* Co [Fm-3m], silver impurity atom on the (111) facet, unreconstructed vicinal (332), close-packed B-type steps (triangular microfacet), terrace width 11.3 Å, one Ag per 7.3 Å of step length, Ag adatom at an hcp terrace site: r²SCAN+rVV10 on rescaled PBEsol geometries μ(Ag) 0.0 μB